According to r2SCAN, BaF3 (space group P21/m) has an electron effective mass of 4.40 m0. At the r²SCAN+rVV10 level, C14H16CuN8O10 (space group P-1, no. 2) shows an electron effective mass of 4.80 m0. According to r2SCAN, Sn2(SO4)3 (space group R-3, no. 148) has an electron effective mass of 4.50 m0. According to r2SCAN, CsRbPtF6 (space group P-31c, no. 163) has an electron effective mass of 17.00 m0.